First-principles data

* an O vacancy near the interface of amorphous HfO2 on amorphous SiO2, 1.4 Å into the amorphous SiO2 from interface 2, total charge +1, reaction: H in the O vacancy → the vacancy + H on a nearby anion: HISS (remark: one path at one site in one model; an end point may not be fully relaxed; may include a change elsewhere in the stack; the reactants have a lower arrangement; not checked against measurements) energy difference between final and initial states, E_f − Ei 1.07 eV
* dangling bond on a Si atom bound to one other Si and two O atoms in the vicinity of the SiO₂ interface on (110) Si₀.₇₅Ge₀.₂₅ pseudomorphic to Si, 1.4 Å into the amorphous SiO2 from interface 1, total charge 0, reaction: Si-H + NH3 → Si-NH2 + H2: r2SCAN+rVV10 (remark: one path at one site in one model; an end point may not be fully relaxed; not checked against measurements) energy difference between final and initial states, E_f − Ei -0.03 eV
* AsGaIn≡As• centre near the interface of Al₂O₃ on As-terminated In₀.₅Ga₀.₅As(001), 1.4 Å into the In0.5Ga0.5As from interface 2, the lower As-terminated (001) face of In0.5Ga0.5As against Al2O3, total charge 0, reaction: As-H + H′2 → As-H′ + HH′: RPBE (remark: one path at one site in one model; an end point may not be fully relaxed; the path dips below its start; not checked against measurements) energy difference between final and initial states, E_f − Ei 0.00 eV
* Ge dangling bond bonded to two Si atoms and one Ge atom near the interface between SiO₂ and fully relaxed Si₀.₂₅Ge₀.₇₅(001), 1.4 Å into the Si0.25Ge0.75 from interface 1, total charge 0, reaction: Ge• + NH3 → Ge-NH2 + H: HISS (remark: one path at one site in one model; the bonds that change differ from those named; the released atom ends up bonded, not free; an end point may not be fully relaxed; the path dips below its start; the products have a lower arrangement; not checked against measurements) energy difference between final and initial states, E_f − Ei 0.61 eV